Compound & Space group & Theory & Volume-normalised absorption cross-section of a small spherical particle in water over 400–700 nm [μm²/μm³] & Volume-normalised absorption cross-section of a small spherical particle in water over 700–1350 nm [μm²/μm³] \\
\hline
Au$_9$Pd$_3$Sr & C2/m & DFT-r2SCAN & 21 & 5.5 \\
Rh$_2$Mg$_2$As & P4/mbm & DFT-r2SCAN & 19 & 7.5 \\
AlPtTb & Pnma & DFT-r2SCAN & 20 & 4.9 \\
ZrTaRu2 & P4/mmm & DFT-r2SCAN & 8.6 & 6.4 \\